Calculated properties

a free-standing (-111) film of 6 cation layers cut from monoclinic (P21/c) HfO2, bare, doped with 2 In for Hf and 1 O vacancy per 44 Å² cell, dopants in the second cation layer
functional: r2SCAN on r2SCAN+rVV10 geometries
remark: not checked against measurements; includes a move of the O vacancy to the surface
incorporation energy per In dopant from C-type In2O3, with monoclinic HfO2 as by-product: 0.752 eV per In
change in vacuum-level discontinuity on dopant incorporation (surface near the dopants minus remote surface): -0.82 eV